DFT results

harmonic transition-state theory on RPBE//rev-vdW-DF2 run on Mo(CH2CHCHCH2)3* → Mo(CH2CHCHCH2)2* + CH2CHCHCH2* on Mo(110) precovered with 11.4 H atoms/nm², 1.75 nm² cell (remark: the barrier may be far too high, as the path may not begin at the reactant's lowest pose; may be too fast, as any rise to the separated fragments isn't counted) finished: log10 of the unblocked reaction probability per gas-surface encounter at 300 °C (no blocking by the layer) = -17.8
harmonic transition-state theory on optB88-vdW//rev-vdW-DF2 run on loss of one H from adsorbed AlH3(N(CH3)3) to adsorbed AlH2(N(CH3)3) plus adsorbed H on the Ru(0001) surface precovered with 9.8 O per nm², 1.02 nm² cell (remark: the same calculation in rev-vdW-DF2 missed its lab check on clean surfaces' barriers; the layer rearranges into a higher form than its reference, and a lower one may exist; any barrier to entering the layer is left out; may be too fast, as any rise to the separated fragments isn't counted) finished: log10 of the unblocked reaction probability per gas-surface encounter at 300 °C (no blocking by the layer) = 0.0
harmonic transition-state theory on RPBE//rev-vdW-DF2 run on reaction Ir(cod)(Cp)* → Ir(cyclo[CCHCHCHCH])(cod)* + H* on Ir(211) precovered with 7.7 NH per nm², 1.82 nm² cell, cod: 1,5-cyclooctadiene (remark: any barrier to entering the layer is left out; may be too fast, as any rise to the separated fragments isn't counted) finished: log10 of the unblocked reaction probability per gas-surface encounter at 300 °C (no blocking by the layer) = -28.8
harmonic transition-state theory on optB88-vdW//rev-vdW-DF2 run on the reaction Al(CH3)2(Cp)* → Al(CH3)(Cp)* + CH3* on Al-terminated NiAl(100) (remark: the same calculation in rev-vdW-DF2 missed its lab check on barriers) finished: log10 of the reactive uptake coefficient per gas-surface collision at T = 300 °C = 0.0
harmonic transition-state theory on optB88-vdW//rev-vdW-DF2 run on chd* → cyclo[CH2CHCHCHCHCH]* + H* on the (111) facet of Rh precovered with 7.9 CO per square nanometre, 1.01 nm² cell, chd: 1,3-cyclohexadiene (remark: the same calculation in rev-vdW-DF2 missed its lab check on clean surfaces' barriers; any barrier to entering the layer is left out) finished: log10 of the unblocked reaction probability per gas-surface encounter at 300 °C (no blocking by the layer) = 0.0